DFT results

With r²SCAN, we obtain for Hg₃GeO₄ in P1, #1 a shear modulus of 15 GPa and a Young's modulus of 39 GPa.

With r²SCAN, we obtain for YIrSi in Pnma, #62 a bulk modulus K of 152 GPa.

With r²SCAN, we obtain for MnIr3Al4 in Pmmm a highest magnetic moment on any atom of 3.10 Bohr magnetons, a saturation magnetisation μ_0M_s of 0.31 T, an unsigned degree of spin polarisation at EF of 10 % and a magnetic energy difference ΔE = E_other − EFM (lowest-energy other order) of 13 meV per magnetic atom.

Calculations on Ba2GeSb2 in P21/c with HSE yield a calculated Eg (direct) of 0.92 eV and a calculated band gap in the presence of spin-orbit coupling of 0.65 eV.

Calculations on the TiSnO₄ (111̄) surface in P2/c, #13 with r²SCAN yield a surface energy of 1.2 J m-2.

Calculations on NdBiO4 in C2/c with r²SCAN yield a ρ of 8.10 g cm⁻³ and an energy above the convex hull of competing phases of 10 meV/atom.

Calculations on PdAsS in P2₁3, #198 with r²SCAN yield a ΔEf of -0.4 eV per atom.

With r2SCAN+rVV10, we obtain for the (530) surface of BaCu2Zn3 in Cmcm (remark: perhaps lowered by a distortion) a surface energy of 1.0 J m-2.

Calculations on the (210) surface of ScSi in Pnma with r²SCAN yield a surface energy of 1.3 J m-2.

Calculations on MgTi₂O₄ in I4₁/a, #88 with r2SCAN+U yield a bulk modulus K of 163 GPa.

Calculations on a neutral vacancy on the O sublattice in CaCu₃Ir₄O₁₂ in Im3̄, #204 with r²SCAN yield a net moment change per monovacancy (ΔM_vac) of -0.01 Bohr magnetons.

Calculations on the LaAgSb₂ (102) surface in P4/nmm, #129 with r2SCAN+rVV10 yield a surface energy of 0.9 J m-2.

With r²SCAN, we obtain for the (001) surface of Ni4SnGe3 in P21/m a ΔE_ads of undissociated H₂O at the r²SCAN level of -0.50 eV.

Calculations on Mg₂VO₃ in P3̄m1, #164 with r²SCAN yield a highest magnetic moment on any atom of 2.09 Bohr magnetons, a saturation magnetisation μ_0M_s of 0.00 T and a magnetic energy difference ΔE = E_other − EFM (lowest-energy other order) of -357 meV per magnetic atom.

Calculations on ordered Ga₀.₅Al₀.₅N in Pna2₁, #33 with the study of doping limits (r2SCAN, against HSE06's band edges) yield a p-type doping limit relative to the valence band maximum of 0.27 eV and an n-type dopability limit below the conduction-band minimum (CBM) of -0.43 eV.

With HSE, we obtain for Ca3Bi2Te6 in R-3m a calculated Eg (direct) of 1.22 eV.